Computed values

compound  system  method  remark  result
am-SiO2 with a surface concentration of 4.1 Si-CH3 moieties per nm²  C atom (in a molecule with no bond to the surface; bonded to 2 H, C and P) of intact adsorbed BuPO3H2, coverage 0.69 per nm²  HSE06 ΔSCF on r2SCAN+rVV10 geometries  its lab check passed, but had no case like this; one small patch, and a learned potential made the glass  C 1s core-electron binding energy (CEBE) from the adsorbate-free substrate's vacuum level on a scale anchored to one measured line 289.84 eV
bare Si(100) slab with p(2×2) dimer buckling  C atom (bonded to O and S, and to Si of the surface) of intact adsorbed COS, coverage 0.85 per nm²  HSE06 ΔSCF on r2SCAN+rVV10 geometries  its lab check passed, but had no case like this; partly dissociated, with a bond stretched by over 18%; less sure, as electrons probably drifted into a level that the hole pulls down  C 1s core-electron binding energy (CEBE) from the adsorbate-free substrate's vacuum level on a scale anchored to one measured line 291.61 eV
bare Rh(111)  C atom (bonded to O and S) of intact adsorbed COS, coverage 1.01 per nm²  PBEsol ΔSCF on r2SCAN+rVV10 geometries  its lab check passed, but had no case like this; at best metastable, as a reacted form is lower  C 1s binding energy (referenced to the Fermi level, calibrated to one measured line) 286.59 eV
hydroxylated monoclinic HfO2(-111) surface (2.3 terminal OH/nm², 2.3 bridging OH/nm²)  C atom (bonded to 2 H and 2 C; one of 2 alike) of intact adsorbed trimethyl(pyrrolidino)silane, coverage 0.76 per nm²  HSE06 ΔSCF on r2SCAN+rVV10 geometries  its lab check passed, but had no case like this  C 1s core-electron binding energy (CEBE) from the adsorbate-free substrate's vacuum level on a scale anchored to one measured line 290.05 eV
AlN(10-10) fully covered with Al-NH2 and N-H groups (one NH2 per top Al, one H per top N)  C atom (in C3H9AlNO; bonded to 3 H and C; one of 2 alike) of the adsorbed product of the step N-AlMe(OiPr)* + NH3 → N-Al(NH2)(OiPr)* + CH4 (earlier: AlMe2(OiPr) monomer binds at N-H and loses Me as CH4), coverage 1.08 per nm²  HSE06 ΔSCF on r2SCAN+rVV10 geometries  its lab check passed, but had no case like this; the product may have lower forms  C 1s core-electron binding energy (CEBE) from the adsorbate-free substrate's vacuum level on a scale anchored to one measured line 289.40 eV
bare (110) face of RuAl  C atom (in C11H22HfN3; bonded to 2 C and Hf, and to Al and Ru of the surface) of reacted HfCp(NMe2)3 (split into C11H22HfN3 (on Al and Ru) and H (on Ru)), coverage 1.00 per nm²  r2SCAN ΔSCF on r2SCAN+rVV10 geometries  its lab check passed, but had no case like this; other products may be lower  C 1s binding energy (referenced to the Fermi level, calibrated to one measured line) 283.71 eV
pristine molybdenum (110) substrate  C atom (bonded to H, 2 C and Ru; one of 3 alike) of intact adsorbed (2,4-dimethylpentadienyl)(ethylcyclopentadienyl)ruthenium, coverage 0.89 per nm²  PBEsol ΔSCF on r2SCAN+rVV10 geometries  its lab check passed, but had no case like this; partly dissociated, with a bond stretched by over 18%  C 1s binding energy (referenced to the Fermi level, calibrated to one measured line) 284.34 eV
pristine tungsten (110) substrate  C atom (bonded to O and Mo; one of 3 alike) of intact adsorbed Mo(CO)6, coverage 0.88 per nm²  PBEsol ΔSCF on r2SCAN+rVV10 geometries  its lab check passed, but had no case like this; at best metastable, as a reacted form is lower  C 1s binding energy (referenced to the Fermi level, calibrated to one measured line) 286.08 eV
bare Ru(0001)  C atom (bonded to 2 H and 2 C; one of 2 alike) of intact adsorbed Ru(EtCp)2, coverage 0.99 per nm²  PBEsol ΔSCF on r2SCAN+rVV10 geometries  its lab check passed, but had no case like this; at best metastable, as a reacted form is lower  C 1s binding energy (referenced to the Fermi level, calibrated to one measured line) 284.99 eV
bare hexagonal La2O3(0001)  C atom (in C2H6N; bonded to 3 H and N, and to La of the surface; C-N 1.45 Å, C-surface La 3.11 Å) of the adsorbed product of the step Hf(NMe2)4 → Hf(NMe2)3* + NMe2*, coverage 0.83 per nm²  HSE06 ΔSCF on r2SCAN+rVV10 geometries  its lab check passed, but had no case like this; the product may have lower forms; a little less sure, as it converged slowly  C 1s core-electron binding energy (CEBE) from the adsorbate-free substrate's vacuum level on a scale anchored to one measured line 290.37 eV
bare MgO(100)  C atom (bonded to 2 H, N and C; one of 4 alike) of intact adsorbed Zr(NEtMe)4, coverage 0.71 per nm²  PBEsol ΔSCF on r2SCAN+rVV10 geometries  its lab check passed, but had no case like this  C 1s core-electron binding energy (CEBE) from the adsorbate-free substrate's vacuum level on a scale anchored to one measured line 290.11 eV
gaseous (tert-butylimido)tris(diethylamido)tantalum (Ta(NtBu)(NEt2)3)  C atom (bonded to 3 H and C; C-C 1.52 Å; one of 6 alike), isolated molecule  r2SCAN ΔSCF on r2SCAN+rVV10 geometries  its lab check passed, but lacked some of these elements  C 1s XPS binding energy on the vacuum scale with single-line experimental calibration 290.00 eV; XPS chemical shift of C 1s vs. C bonded to 4 H in CH4(g) -0.84 eV; initial-state contribution to the C 1s core-level shift relative to C bonded to 4 H in gas-phase CH4 0.11 eV; final-state component ΔE_final of the C 1s shift from C bonded to 4 H in CH4 gas -0.95 eV
Ir(111) surface with a 1/4 ML (2×2) oxygen overlayer in fcc hollow sites  C atom (bonded to O and Co; one of 6 alike) of intact adsorbed dicobalt hexacarbonyl tert-butylacetylene, coverage 0.98 per nm²  PBEsol ΔSCF on r2SCAN+rVV10 geometries  its lab check passed, but had no case like this; at best metastable, as a reacted form is lower  C 1s binding energy (referenced to the Fermi level, calibrated to one measured line) 286.51 eV
bare α-Al2O3 (0001) substrate  C atom (bonded to 3 H and Al, and to Al of the surface; one of 3 alike) of intact adsorbed AlMe3, coverage 0.73 per nm²  PBEsol ΔSCF on r2SCAN+rVV10 geometries  its lab check passed, but had no case like this; at best metastable, as a reacted form is lower  C 1s core-electron binding energy (CEBE) from the adsorbate-free substrate's vacuum level on a scale anchored to one measured line 289.66 eV
β-Si3N4(0001) with 6.0 NH2 and 6.0 NH per nm²  C atom (in C8H10O2Ru; bonded to 3 H and C; one of 2 alike) of the adsorbed product of the step Ru(dmbd)(CO)3 → Ru(dmbd)(CO)2* + CO (dmbd = 2,3-dimethylbutadiene), coverage 0.67 per nm²  HSE06 ΔSCF on r2SCAN+rVV10 geometries  its lab check passed, but had no case like this; the product may have lower forms  C 1s core-electron binding energy (CEBE) from the adsorbate-free substrate's vacuum level on a scale anchored to one measured line 289.26 eV
gaseous (diisopropylamino)silane (SiH3(NiPr2))  C atom (bonded to H, N and 2 C; one of 2 alike), isolated molecule  HSE06 ΔSCF on r2SCAN+rVV10 geometries  -  C 1s XPS binding energy on the vacuum scale with single-line experimental calibration 291.37 eV; XPS chemical shift of C 1s vs. C bonded to 4 H in CH4(g) 0.53 eV